When MoSe3 (space group Cmcm) is calculated with rVV10, the mean atomic volume is 25.4 Å3/atom.